We ran PET-OMat-S+D3(BJ) (machine-learned potential) on 3R-MoSe2 [R3m] (+2% biaxial strain in the (0001) plane) and found that its E_strained − E_unstrained is 9.877 meV per atom and its average in-plane normal stress (+ tensile, − compressive) is 4.003 GPa.
When monoclinic I2O5 [P21/c] ((010) biaxial strain, ε_∥ = +3%, ε_⊥ = 0) is calculated with MACE-MPA-0 (machine-learned potential), the E_strained − E_unstrained is 4.254 meV per atom and the average in-plane normal stress (+ tensile, − compressive) is 1.181 GPa.